DFT results

With optB88-vdW, we obtain for Hf3AsPS3 (P-6) a formation energy from the elements of -1.29 eV atom⁻¹.
With RPBE, we obtain for PtNiSi (P3m1) (remark: doubtful: it includes the strain energy of another functional's geometry) a formation energy from the elements of -0.47 eV atom⁻¹.
With DFT-LDA, we obtain for Bi4O4IBr3 (Pm) (remark: doubtful: it includes the strain energy of another functional's geometry) a formation energy from the elements of -1.15 eV atom⁻¹.
With DFT (r2SCAN), we obtain for Li4AlGa3O8 (P1) a formation energy from the elements of -2.44 eV atom⁻¹.
Calculations on ordered Sc0.8Al0.2N (I4/mmm) with SevenNet-0 (machine-learned potential) yield a formation energy from the elements of -1.76 eV atom⁻¹.
With DFT (PBE), we obtain for NaCdGa2 (Fm-3m) a formation energy from the elements of -0.01 eV atom⁻¹.
With vdW-DF, we obtain for ZnCd3O4 (P-43m) a formation energy from the elements of -1.32 eV atom⁻¹.
With r2SCAN+D3(BJ), we obtain for cubic Cs2AgInCl6 (remark: doubtful: it includes the strain energy of another functional's geometry) a formation energy from the elements of -1.74 eV atom⁻¹.
With PET-OMAD-S+D3(BJ) (machine-learned potential), we obtain for LiGaSe2 (R3m) a formation energy from the elements of -0.76 eV atom⁻¹.
Calculations on a sheet of GeSb2Te4 (R3m) (1 layer) with r2SCAN+rVV10 (remark: doubtful: it includes the strain energy of another functional's geometry) yield a formation energy from the elements of -0.04 eV atom⁻¹.
With DFT (PBEsol), we obtain for CoAuIn2 (Cmmm) a formation energy from the elements of 0.05 eV atom⁻¹.
With r2SCAN+rVV10, we obtain for CrSBr (Pmmn) (remark: doubtful: it includes the strain energy of another functional's geometry) a formation energy from the elements of -1.18 eV atom⁻¹.
Calculations on TiGeSi (C2/c) with DFT (PBEsol) yield a formation energy from the elements of -0.57 eV atom⁻¹.
With r2SCAN+D3(BJ), we obtain for a freestanding sheet of Pt4Tl2Bi3I3 (Cm) (1L) a formation energy from the elements of -0.21 eV atom⁻¹.
With DFT (r2SCAN), we obtain for a freestanding sheet of PdTa2S3Se3 (remark: doubtful: it includes the strain energy of another functional's geometry) a formation energy from the elements of -0.87 eV atom⁻¹.
With DFT (r2SCAN), we obtain for SnSi5 (Amm2) a formation energy from the elements of 0.10 eV atom⁻¹.
With PET-OMAD-S (machine-learned potential), we obtain for SnSi2Ge3 (P3m1) a formation energy from the elements of 0.07 eV atom⁻¹.
With DFT (PBEsol), we obtain for In8Ga4PNSb10 (P3m1) a formation energy from the elements of 0.01 eV atom⁻¹.
Calculations on Mg2Cd2HgTeSe4 (C2) with vdW-DF-cx (remark: doubtful: it includes the strain energy of another functional's geometry) yield a formation energy from the elements of -0.72 eV atom⁻¹.
Calculations on TaPtAl2 (Pmc21) with DFT (PBEsol) yield a formation energy from the elements of -0.46 eV atom⁻¹.
With DFT (PBEsol), we obtain for CoNi3O6 (R3) (remark: doubtful: it includes the strain energy of another functional's geometry) a formation energy from the elements of -0.95 eV atom⁻¹.
Calculations on Mn2RuGe (Ama2) with DFT (PBEsol) (remark: doubtful) yield a formation energy from the elements of -0.15 eV atom⁻¹.
With DFT (PBEsol), we obtain for SrZn2AsSb (P3m1) a formation energy from the elements of -0.54 eV atom⁻¹.
With MACE-MPA-0+D3(BJ) (machine-learned potential), we obtain for LiBi8InTe14 (P2/m) a formation energy from the elements of -0.31 eV atom⁻¹.
Calculations on In9AlGa2Te3Se9 (P31m) with DFT-LDA (remark: doubtful: it includes the strain energy of another functional's geometry) yield a formation energy from the elements of -0.41 eV atom⁻¹.
Calculations on Ta3TiZn2Si2 (Fmm2) with MACE-MPA-0 (machine-learned potential) yield a formation energy from the elements of -0.20 eV atom⁻¹.
Calculations on SnSe2O6 (P21/c) with MACE-MPA-0 (machine-learned potential) yield a formation energy from the elements of -1.22 eV atom⁻¹.
Calculations on TiSi (Cmmm) with DFT (PBE) (remark: doubtful: it includes the strain energy of another functional's geometry) yield a formation energy from the elements of -0.52 eV atom⁻¹. Experimentally, TiSi (orthorhombic, Pnma) has a formation enthalpy of -39.2 kcal/mol.
Calculations on Th3Rh3Al2Ga (Amm2) with DFT (PBEsol) yield a formation energy from the elements of -0.89 eV atom⁻¹.
With DFT (PBEsol), we obtain for CoNiSi4 (P4/mmm) a formation energy from the elements of -0.56 eV atom⁻¹.
Calculations on Y4CaCdSe8 (F-43m) with PET-MAD-S 1.6 (machine-learned potential) yield a formation energy from the elements of -1.98 eV atom⁻¹.
Calculations on Rb4MoSe2S2 (Cmm2) with DFT (PBE) yield a formation energy from the elements of -0.84 eV atom⁻¹.